When a Hf atom (bonded to 6 O at 2.02 to 2.46 Å; 2.1 Å from the defect's centre; 2.0 Å into the amorphous HfO2 from the interface) at an O dangling bond (backed by one Hf) (charge -1; 2.0 Å into the amorphous HfO2 from the interface) in a stack of single-layer MoS₂ with an amorphous HfO₂ overlayer is calculated with PBEsol ΔSCF on HSE06+D3(BJ) geometries (remark: atoms' shifts narrowly missed their lab check; one small model of the interface; the frozen core made Hf's shifts 21% too large in test molecules), the core-level Hf 4f binding-energy shift (relative to the mean line inside the amorphous HfO2 without the defect) is -0.36 eV, the initial-state part of the Hf 4f shift (relative to the mean line inside the amorphous HfO2 without the defect) is -0.33 eV and the final-state (screening) part of the Hf 4f shift (relative to the mean line inside the amorphous HfO2 without the defect) is -0.03 eV.
We ran PBEsol ΔSCF on HSE06 geometries on a Hf atom (bonded to 5 O at 1.92 to 2.19 Å; 0.5 Å into the amorphous SiO2 from the SiO2/HfO2 interface nearest the channel's upper face) in a stack of HfO2/SiO2 on Si(001) (model 2) (remark: atoms' shifts narrowly missed their lab check; one small model of the interface; a final state kept from drawing electrons into an empty level; the frozen core made Hf's shifts 21% too large in test molecules; includes this model's interface dipole) and found that its core-level Hf 4f binding-energy shift (relative to the mean line inside the amorphous HfO2) is 0.80 eV, its initial-state part of the Hf 4f shift (relative to the mean line inside the amorphous HfO2) is 0.53 eV and its final-state (screening) part of the Hf 4f shift (relative to the mean line inside the amorphous HfO2) is 0.27 eV.
We ran PBEsol ΔSCF on r2SCAN geometries on Sr on the Hf site (Sr(Hf)) in ordered Hf₀.₅Zr₀.₅O₂ (Pc) (polar orthorhombic phase, Hf and Zr in alternate (001) planes, charge -2, atom: Hf with 7 O at 1.96 to 2.28 Å, 3.8 Å from the defect) (remark: such values missed their lab check, which had only other elements; the frozen core may make Hf's shifts 10 to 20% too large) and found that its core-level Hf 4f binding-energy shift (relative to the perfect crystal) is -0.42 eV.
When Al on Hf's site next to interstitial H in monoclinic HfO2 (P21/c) (charge -2, atom: Hf with 7 O at 2.07 to 2.32 Å and 1 H at 2.12 Å, 2.1 Å from the defect) is calculated with HSE06 ΔSCF on r2SCAN geometries (remark: such values missed their lab check, which had only other elements; the frozen core may make Hf's shifts 10 to 20% too large), the core-level Hf 4f binding-energy shift (relative to the perfect crystal) is -0.71 eV.
We ran HSE06 ΔSCF on a Hf atom (bonded to 6 O at 2.06 to 2.29 Å; 0.0 Å from the defect's centre; 2.0 Å into the amorphous HfO2 from the interface) at a regular Hf atom (as a self-trapping site) (charge -1; spin moment 1 μB; 2.0 Å into the amorphous HfO2 from the interface) in a stack of a-HfO₂/a-SiO₂ stack (remark: atoms' shifts narrowly missed their lab check; one small model of the interface; the mean of any spin-split line; includes a wider rearrangement of the stack; the frozen core made Hf's shifts 21% too large in test molecules) and found that its core-level Hf 4f binding-energy shift (relative to the same atom without the defect) is -1.26 eV.
When a Hf atom (bonded to 7 O at 1.98 to 2.34 Å; 2.0 Å from the defect's centre; 2.9 Å into the amorphous HfO2 from the interface) at an O dangling bond (backed by two Hf) (charge -1; 1.6 Å into the amorphous HfO2 from the interface) in a stack of single-layer WSe₂ with an amorphous HfO₂ overlayer is calculated with r2SCAN ΔSCF on HSE06+D3(BJ) geometries (remark: atoms' shifts narrowly missed their lab check; one small model of the interface; the frozen core made Hf's shifts 21% too large in test molecules), the core-level Hf 4f binding-energy shift (relative to the mean line inside the amorphous HfO2 without the defect) is 0.06 eV.
We ran HSE06 ΔSCF on a Hf atom (bonded to 6 O at 2.01 to 2.25 Å; 1.8 Å into the amorphous HfO2 from the interface) in a stack of HfO2 on In-terminated InP(001) (remark: atoms' shifts narrowly missed their lab check; one small model of the interface; the frozen core made Hf's shifts 21% too large in test molecules) and found that its core-level Hf 4f binding-energy shift (relative to the mean line inside the amorphous HfO2) is 0.02 eV.
When a Hf atom (bonded to 6 O at 1.97 to 2.49 Å; 3.8 Å from the defect's centre; 0.5 Å into the amorphous HfO2 from the interface) at an O vacancy (charge 0; 4.1 Å into the amorphous HfO2 from the interface) in a stack of amorphous HfO2 on amorphous Al2O3 is calculated with r2SCAN ΔSCF on HSE06 geometries (remark: atoms' shifts narrowly missed their lab check; one small model of the interface; the frozen core made Hf's shifts 21% too large in test molecules), the core-level Hf 4f binding-energy shift (relative to the same atom without the defect) is -0.59 eV.